compound	case	theory	remark	result
bare (110) face of tungsten	reaction Mo(MeCp)(CO)2(NO) → O* + C8H7MoNO2* (Mo(MeCp)(CO)2(NO) = dicarbonyl(methylcyclopentadienyl)(nitrosyl)molybdenum) at a full inhibitor layer of butanethiol (bound by BuSH → C4H9S* + ½ H2; 6.1 per nm²), in-plane cell area 1.48 nm², pressure of the gas 10 Pa	transition-state theory on rev-vdW-DF2//r²SCAN+rVV10	not checked against measurements; a structure isn't fully relaxed; from a constrained structure, not a true saddle; the final products' energy is unknown; the inhibitors move aside, over an unknown barrier; with estimated vibrations	log10 of the net rate per site in s⁻¹ at 150 °C, ignoring competing reactions -63.1; log10 of the net rate per site in s⁻¹ at 250 °C, ignoring competing reactions -52.1; log10 of the net rate per site in s⁻¹ at 350 °C, ignoring competing reactions -44.5
bare cubic TaN(100), distorted	reaction pyridine → C5H4N* + H* (by C-H scission, on the surface's metal atoms), 1.54 nm² cell, gas at 10 Pa	transition-state theory on r²SCAN+rVV10	this method missed its lab check on sticking probabilities; a structure isn't fully relaxed; the ideal slab's distortion is peculiar to this cell	Arrhenius activation energy at 250 °C, relative to the adsorbed state 1.28 eV; log10 of the attempt frequency for reaction from the adsorbed state in s⁻¹ at 250 °C 14.2; log10 k_fwd (k_fwd in s⁻¹, adsorbed reactant) at 250 °C 1.8; decadic logarithm of the reaction probability per incident molecule at 250 °C 0.0
H-passivated Ge(100)-2×1 with each dimer atom bonded to one H	reaction MoO2Cl2 → MoO2Cl2* (in which the surface's Ge-Ge bond parts), in-plane cell area 1.28 nm², pressure of the gas 10 Pa	transition-state theory on HSE06-D3(BJ)//r²SCAN+rVV10	r2SCAN+rVV10 missed its lab check on sticking probabilities; the product can fall back, so it assumes a further step that takes 1 s; with estimated vibrations	log10 of the net rate per site in s⁻¹ at 150 °C, ignoring competing reactions -10.1; log10 of the net rate per site in s⁻¹ at 250 °C, ignoring competing reactions -8.3; log10 of the net rate per site in s⁻¹ at 350 °C, ignoring competing reactions -8.0; log10 of the net rate per site in s⁻¹ at 450 °C, ignoring competing reactions -8.7
a-WO3 surface (4.1 OH nm⁻²) representing the native oxide of tungsten	H2 adsorbed on a full inhibitor layer of 3-hexyne (bound by hexyne + H* → C6H11*; 2.7 per nm²), simulation cell cross-section 1.46 nm²	r²SCAN+rVV10	this method missed its lab check on layers' densities and losses; one patch of a glass that a learned potential made	adsorption energy of the intact molecule, negative when bound -0.07 eV
OH-terminated amorphous HfO2 (6.7 OH nm⁻²)	(cyclopentadienyl)trimethoxohafnium adsorbed on a full inhibitor layer of aniline (bound by aniline + OH* → C6H6N* + H2O; 4.2 per nm²), simulation cell cross-section 1.19 nm²	transition-state theory on ωB97M-V//r²SCAN+rVV10	not checked against measurements; one patch of a glass that a learned potential made; with estimated vibrations	Arrhenius activation energy for molecular desorption (250 °C) 0.70 eV; log10 of the molecular desorption rate constant in s⁻¹ at 150 °C 9.9; log10 of the molecular desorption rate constant in s⁻¹ at 250 °C 11.6; log10 of the molecular desorption rate constant in s⁻¹ at 350 °C 12.6
α-cristobalite SiO2(101) with 4.9 Si-H per nm²	methoxo(methyl)bis(methylcyclopentadienyl)hafnium adsorbed, 1.63 nm² cell, gas at 10 Pa	transition-state theory on ωB97M-V//r²SCAN+rVV10	not checked against measurements	log10 of the equilibrium fractional coverage by the intact molecule at 250 °C, ignoring reactions -8.2
Si(100)-(2×1), with one NH2 and one H on each dimer, and every NH2 on the same side of the row	reaction Ru(tmm)(CO)3 → Ru(tmm)(CO)2* + CO (Ru(tmm)(CO)3 = tricarbonyl(trimethylenemethane)ruthenium), 1.18 nm² cell, gas at 10 Pa	transition-state theory on HSE06-D3(BJ)//r²SCAN+rVV10	r2SCAN+rVV10 missed its lab check on sticking probabilities	Arrhenius activation energy at 250 °C, relative to the adsorbed state 1.76 eV; log10 k_fwd (k_fwd in s⁻¹, adsorbed reactant) at 250 °C -3.9; log10 of the back-reaction rate constant in s⁻¹ at 250 °C 3.4; decadic logarithm of the reaction probability per incident molecule at 250 °C -16.3
bare (111) face of copper	H2 adsorbed on a full inhibitor layer of butyl(dimethylamino)dimethylsilane (bound by SiMe2(nBu)(NMe2) → SiC8H20N* + ½ H2; 1.3 per nm²), simulation cell cross-section 1.48 nm²	r²SCAN+rVV10	-	adsorption-induced dipole moment per cell, positive if its positive end points away from the surface 0.00 e Å; adsorption-induced work function change 0.00 eV; zero-point energy correction to the adsorption energy 0.05 eV; entropy of adsorption in the harmonic approximation at 250 °C and 1 bar -70 J/(mol K)
Mo(110)-(2×1)-O (0.5 ML, threefold hollow sites)	reaction MoO2Cl2 → MoO2Cl* + Cl* at a full inhibitor layer of butanethiol (bound by BuSH → C4H9S* + ½ H2; 5.0 per nm²), less one molecule per cell,, in-plane cell area 1.82 nm², pressure of the gas 10 Pa	transition-state theory on optB88-vdW//r²SCAN+rVV10	not checked against measurements; from a constrained structure, not a true saddle; the product can fall back, so it assumes a further step that takes 1 s; the reference layer relaxed to a lower form; the top may be a constrained point on the way into the layer; with estimated vibrations	log10 of the net rate per site in s⁻¹ at 250 °C, ignoring competing reactions -14.5; log10 of the net rate per site in s⁻¹ at 400 °C, ignoring competing reactions -14.6; log10 of the net rate per site in s⁻¹ at 550 °C, ignoring competing reactions -14.6
OH-terminated amorphous Al2O3 (7.2 OH nm⁻²)	MoOF4 adsorbed on a full inhibitor layer of acetylacetone (enol) (bound by Hacac + OH* → C5H7O2* + H2O; 3.6 per nm²), simulation cell cross-section 1.11 nm²	optB88-vdW//r²SCAN+rVV10	not checked against measurements; one patch of a glass that a learned potential made; the slab has a lower form	adsorption energy of the intact molecule, negative when bound -0.74 eV
pristine TiN(100)	trimethylgallium adsorbed on a full inhibitor layer of aniline (bound by aniline → C6H6N* + ½ H2; 4.5 per nm²), less one molecule per cell,, simulation cell cross-section 1.78 nm²	transition-state theory on rev-vdW-DF2//r²SCAN+rVV10	not checked against measurements; with estimated vibrations	Arrhenius activation energy for molecular desorption (250 °C) 0.56 eV; log10 of the molecular desorption rate constant in s⁻¹ at 150 °C 9.4; log10 of the molecular desorption rate constant in s⁻¹ at 250 °C 10.7; log10 of the molecular desorption rate constant in s⁻¹ at 350 °C 11.6
bare Ru(0001)	reaction [C4H9S]* + Ta(NtBu)(NMe2)3 → NMe2* + [C4H9S]Ta(NtBu)(NMe2)2 (Ta(NtBu)(NMe2)3 = (tert-butylimido)tris(dimethylamido)tantalum) at a full inhibitor layer of butanethiol (bound by BuSH → C4H9S* + ½ H2; 5.7 per nm²), less one molecule per cell,, 1.57 nm² cell, gas at 10 Pa	transition-state theory on optB88-vdW//r²SCAN+rVV10	not checked against measurements; from a constrained structure, not a true saddle; with estimated vibrations	log10 k_fwd (k_fwd in s⁻¹, adsorbed reactant) at 250 °C -40.3
bare Ir(111)	reaction Hf(NMe2)4 → C8H23HfN4* + H* (by C-H scission; Hf(NMe2)4 = tetrakis(dimethylamido)hafnium), 1.02 nm² cell	optB88-vdW//r²SCAN+rVV10	not checked against measurements	reaction energy before product desorption, relative to the separated reactants, with the surface annealed -3.55 eV
bare (110) face of tantalum	reaction SiMe3(NMe2) → C5H14NSi* + H* (by C-H scission; SiMe3(NMe2) = (dimethylamino)trimethylsilane), in-plane cell area 1.23 nm², pressure of the gas 10 Pa	transition-state theory on rev-vdW-DF2//r²SCAN+rVV10	this method missed its lab check on sticking probabilities	log10 of the net rate per site in s⁻¹ at 150 °C, ignoring competing reactions 4.0; log10 of the net rate per site in s⁻¹ at 250 °C, ignoring competing reactions 2.9; log10 of the net rate per site in s⁻¹ at 350 °C, ignoring competing reactions 2.0; log10 of the net rate per site in s⁻¹ at 450 °C, ignoring competing reactions 1.4
bare (111) face of rhodium	reaction [C4H9S]* + HfCl4 → Cl* + [C4H9S]HfCl3 at a full inhibitor layer of butanethiol (bound by BuSH → C4H9S* + ½ H2; 7.0 per nm²), simulation cell cross-section 0.99 nm²	r²SCAN+rVV10	not checked against measurements; an inhibitor lifts off the surface, over an unknown barrier; from a constrained structure, not a true saddle; r2SCAN+rVV10's magnetism here may be an artefact	energy of the transition state with respect to the separated reactants 3.37 eV; transition-state energy relative to the adsorbed state 3.68 eV
(2×1)-reconstructed Si0.5Ge0.5(100) with each dimer atom capped by one H	reaction PH2(tBu) → PH(tBu)* + H* (PH2(tBu) = (tert-butyl)phosphine), in-plane cell area 1.22 nm², pressure of the gas 10 Pa	transition-state theory on rev-vdW-DF2//r²SCAN+rVV10	this method missed its lab check on sticking probabilities; one random arrangement of the alloy; the product can fall back, so it assumes a further step that takes 1 s	log10 of the net rate per site in s⁻¹ at 150 °C, ignoring competing reactions -9.1; log10 of the net rate per site in s⁻¹ at 250 °C, ignoring competing reactions -9.9; log10 of the net rate per site in s⁻¹ at 350 °C, ignoring competing reactions -10.5; log10 of the net rate per site in s⁻¹ at 450 °C, ignoring competing reactions -10.8
NH2/NH-terminated amorphous Si3N4 (4.3 NH2/nm², 4.3 NH/nm²)	reaction N-H* + Ir(MeCp)(chd) → N-Ir(MeCp)(chd·H)* (Ir(MeCp)(chd) = (1,3-cyclohexadiene)(methylcyclopentadienyl)iridium), in-plane cell area 1.16 nm², pressure of the gas 10 Pa	transition-state theory on rev-vdW-DF2//r²SCAN+rVV10	this method missed its lab check on sticking probabilities; its edge-sharing tetrahedra may be unusually reactive; one patch of a glass that a learned potential made; the saddle may be that of another motion; the slab has a lower form; with estimated vibrations	log10 k_fwd (k_fwd in s⁻¹, adsorbed reactant) at 250 °C -6.5
pristine TiC(100)	reaction Hf(NMe2)4 → C8H23HfN4* + H* (by C-H scission; Hf(NMe2)4 = tetrakis(dimethylamido)hafnium), simulation cell cross-section 1.21 nm²	RPBE//r²SCAN+rVV10	r2SCAN+rVV10 missed its lab check on barriers	transition-state energy relative to the adsorbed state 1.05 eV; energy of the transition state with respect to the separated reactants 1.81 eV
bare (0001) face of cobalt	reaction Mo(cht)(CO)3 → Mo(cht)(CO)2* + CO* (Mo(cht)(CO)3 = tricarbonyl(cycloheptatriene)molybdenum), simulation cell cross-section 0.84 nm²	rev-vdW-DF2//r²SCAN+rVV10	r2SCAN+rVV10 missed its lab check on barriers	transition-state energy relative to the adsorbed state 0.22 eV; energy of the transition state with respect to the separated reactants -2.43 eV
amorphous-like RuO2 layer on Ru(0001) with 3.8 surface OH per nm² (modelling Ru's native oxide)	reaction O-H* + HfCp2Cl2 → O-Hf(C5H5)2Cl* + HCl (HfCp2Cl2 = dichlorobis(cyclopentadienyl)hafnium), simulation cell cross-section 1.57 nm²	RPBE//r²SCAN+rVV10	r2SCAN+rVV10 missed its lab check on barriers; a lower path may exist; its electronic state is in doubt; one patch of a glass that a learned potential made	energy of the transition state with respect to the separated reactants 1.47 eV
native oxide of molybdenum, modeled as amorphous MoO3 with 4.1 OH per nm²	reaction O-H* + HfCl4 → O-HfCl3* + HCl at a full inhibitor layer of bis(dimethylamino)dimethylsilane (bound by SiMe2(NMe2)2 + H* → SiC4H12N* + C2H7N; 2.0 per nm²), in-plane cell area 1.46 nm², pressure of the gas 10 Pa	transition-state theory on rev-vdW-DF2//r²SCAN+rVV10	not checked against measurements; from a constrained structure, not a true saddle; one patch of a glass that a learned potential made; the products lie above the transition state; the separated products may be too high; the top may be a constrained point on the way into the layer; with estimated vibrations	log10 of the net rate per site in s⁻¹ at 150 °C, ignoring competing reactions 3.5; log10 of the net rate per site in s⁻¹ at 250 °C, ignoring competing reactions 3.3; log10 of the net rate per site in s⁻¹ at 350 °C, ignoring competing reactions 3.1
hydroxylated rutile SnO2(110), with 4.7 terminal OH and 4.7 bridging OH per nm²	reaction O-[C3H9Si]* + HfCl4 → O-HfCl3* + [C3H9Si]Cl at a full inhibitor layer of (dimethylamino)trimethylsilane (bound by SiMe3(NMe2) + H* → SiC3H9* + C2H7N; 2.3 per nm²), 1.29 nm² cell, gas at 10 Pa	transition-state theory on HSE06-D3(BJ)//r²SCAN+rVV10	not checked against measurements; from a constrained structure, not a true saddle; sensitive to the slab's thickness; the top may be a constrained point on the way into the layer; with estimated vibrations	Arrhenius activation energy at 250 °C, relative to the adsorbed state 1.19 eV; log10 k_fwd (k_fwd in s⁻¹, adsorbed reactant) at 250 °C 0.2; log10 of the back-reaction rate constant in s⁻¹ at 250 °C 0.7; decadic logarithm of the reaction probability per incident molecule at 250 °C -13.3
hydroxylated (0001) surface of hexagonal La2O3 with 10.0 OH groups per nm²	reaction [C6H6N]* + Ru(EtCp)2 → EtCp* + [C6H6N]Ru(EtCp) (Ru(EtCp)2 = bis(ethylcyclopentadienyl)ruthenium) at a full inhibitor layer of aniline (bound by aniline + OH* → C6H6N* + H2O; 3.3 per nm²), less one molecule per cell,, in-plane cell area 1.20 nm², pressure of the gas 10 Pa	transition-state theory on r²SCAN+rVV10	not checked against measurements; from a constrained structure, not a true saddle; the constraint may raise the top; the slab has a lower form; the surface has many forms, and lower ones may exist; the true top may be higher; with estimated vibrations	log10 of the net rate per site in s⁻¹ at 150 °C, ignoring competing reactions -41.6; log10 of the net rate per site in s⁻¹ at 250 °C, ignoring competing reactions -33.9; log10 of the net rate per site in s⁻¹ at 350 °C, ignoring competing reactions -28.7